DFT results

When BaTiWO6 [P312, No. 149] is calculated with DFT (PBEsol), the formation energy is -2.83 eV/atom. When Ti2Nb2VN5 [P3m1, No. 156] is calculated with MS-PBEl, the formation energy is -1.16 eV/atom. When ScTiAl6 [P-6m2, No. 187] is calculated with r2SCAN+D3(BJ), the formation energy is -0.40 eV/atom. When K2GaAlO4 [P2/m] is calculated with r2SCAN+rVV10, the formation energy is -2.31 eV/atom. When LiSrP [P4/nmm] is calculated with DFT (PBEsol), the formation energy is -1.00 eV/atom. When HfZrMoCo [P4mm, No. 99] is calculated with vdW-DF2 (remark: doubtful: it includes the strain energy of another functional's geometry), the formation energy is -0.19 eV/atom. When Ba3CoO6 [C2/m, No. 12] is calculated with HSE06 hybrid DFT, the formation energy is -1.74 eV/atom. When CsZnInBr6 [P312, No. 149] is calculated with r2SCAN meta-GGA, the formation energy is -1.36 eV/atom. When half-Heusler CoNbSb is calculated with MS1, the formation energy is -0.27 eV/atom. When Sr2PtH4 [I4/mmm, No. 139] is calculated with HSE06 hybrid DFT, the formation energy is -0.67 eV/atom. We ran DFT (PBEsol) on Zn6SeTe5 [P3m1, No. 156] and found that its formation energy is -0.43 eV/atom. When AuAg4In [P3m1] is calculated with r2SCAN+SOC, the formation energy is 0.02 eV/atom. We ran PET-OMat-S+D3(BJ) (machine-learned potential) on K3Ag3Sb2 [R-3m, No. 166] and found that its formation energy is -0.30 eV/atom. When ordered Hg0.5Zn0.5S [Pmn21, No. 31] is calculated with DFT (PBEsol), the formation energy is -0.50 eV/atom. We ran vdW-DF3-opt2 on ordered CdBe2S1.5Se1.5 [P3m1, No. 156] and found that its formation energy is -0.80 eV/atom. We ran OFR2 on V3Nb3Ir2 [R32] (remark: doubtful: it includes the strain energy of another functional's geometry) and found that its formation energy is -0.45 eV/atom.